{"compound": "1T-SnSe2", "system": "at 2 GPa", "method": "PBE0", "calculated band-gap energy [eV]": 1.29, "expt.": "SnSe2 (P-3m1): band gap = 1.0 eV (n-type)"}
{"compound": "trigonal gallium aluminum nitride GaAlN2", "space_group": "P3m1", "system": "-2.4% biaxial strain in the (0001) plane", "method": "DFT-LDA", "calculated band-gap energy [eV]": 2.76}
{"compound": "hexagonal sodium lithium barium nitride NaLiBa6N2", "space_group": "P-6m2", "system": "+2% biaxial strain in the (0001) plane", "method": "RPBE", "calculated band-gap energy [eV]": 0.00}
{"compound": "CoPdSbAs", "space_group": "Pmm2", "system": "+2.4% biaxial strain in the (001) plane, other dimensions held", "method": "LAK", "calculated band-gap energy [eV]": 0.00}
{"compound": "orthorhombic W2SSe3", "space_group": "Pmn2_1", "system": "+3.6% shear strain between [100] and [010]", "method": "HSE06@PBE", "remark": "doubtful: the k-points may have missed a band edge, or a crossing of bands", "calculated band-gap energy [eV]": 1.42}
{"compound": "monoclinic TiTaGe2Si2", "space_group": "C2", "method": "DFT (r2SCAN)", "calculated band-gap energy [eV]": 0.00}
{"compound": "triclinic SnGeSi2O8", "space_group": "P1", "system": "+1.6% uniaxial strain along [001]", "method": "HSE06@PBE", "calculated band-gap energy [eV]": 4.75}
{"compound": "rhombohedral BaTiO3", "space_group": "R3m", "system": "+1.5% shear strain between [0001] and [11-20]", "method": "GW (G0W0@LDA)", "calculated band-gap energy [eV]": 4.26, "expt.": "BaTiO3 (P4mm): band gap = 3.3 eV (n-type)"}